| compound | space group | system | method | remark | DOS within ~0.4 eV of EF [states/eV per atom] | spin polarization around the Fermi energy [%] | highest spin magnetic moment among all atomic sites [μB] |
|---|---|---|---|---|---|---|---|
| ScFe2SnO6 | R3 | neutral Sc interstitial, 40-atom cell | HSE06 | doubtful: the run may have ended in a false, metastable or unconverged electronic or spin state | 0.108 | -81.39 | 3.732 |